Computed values

* Ca$_{2}$AuPd (Fm$\bar{3}$m, No. 225): r2SCAN meta-GGA lowest optical phonon at the zone centre (negative if imaginary) 54.65 cm⁻¹